Simulation summary

[HSE06 hybrid DFT] Ge2As2Te5 (space group P-3m1), uniaxial ε_[0001] = +1.5%, ε⊥ = 0: calculated minimum direct band gap = 0.663 eV
[M06] Ga2ScB3N6 (space group P-62m), cell parameters taken from Ga2AlB3N6: calculated minimum direct band gap = 3.399 eV
[HSE06 hybrid DFT] PbGeSeO6 (space group P312), uniaxial ε_[0001] = +1.5%, ε⊥ = 0: calculated minimum direct band gap = 3.869 eV, energy relative to the unstrained structure = 1.105 meV/atom, σ_uniaxial (tensile > 0) = 2.249 GPa
[DD-r²SCANH] Y3ScO6 (space group R-3), ε_biax = +1.5% in the (10-10) plane: calculated minimum direct band gap = 7.008 eV
[HSE06 hybrid DFT] rutile tin dioxide (space group P4_2/mnm): calculated minimum direct band gap = 2.899 eV, directionally averaged hole effective mass (harmonic mean) = 1.393 m_e; vs measured: band gap = 3.5 eV (approximate)
[HSE06 hybrid DFT] Cs3KRb2O6 (space group Imm2), ε_biax = +1.2% in the (001) plane: calculated minimum direct band gap = 3.158 eV, directionally averaged hole effective mass (harmonic mean) = 2.287 m_e, energy relative to the unstrained structure = 0.898 meV/atom, avg. in-plane stress (+ = tension) = 0.584 GPa
[HSE06 hybrid DFT] In2AlN3 (space group I4/mmm): calculated minimum direct band gap = 2.723 eV
[HSE06 hybrid DFT] monoclinic WO3 (space group P21/c), +0.5% biaxial strain in the (010) plane: calculated minimum direct band gap = 2.648 eV; vs measured: unstrained WO3 (P21/c): smallest direct gap = 3.5 eV (direct optical gap, photoelectrochemical)
[DSH+SOC] MgHg2Zn3Te6 (space group Pmm2), at 4 GPa: calculated minimum direct band gap = 1.701 eV
[LAK] aluminum tetraoxycarbide (space group Cmc2_1), ε_biax = +1% in the (001) plane: calculated minimum direct band gap = 4.497 eV
[LMBJ] Ba2MgN6C6O6 (space group R-3): calculated minimum direct band gap = 5.743 eV
[HSE06 hybrid DFT] Lu2ScNbO7 (space group Cmcm): calculated minimum direct band gap = 4.315 eV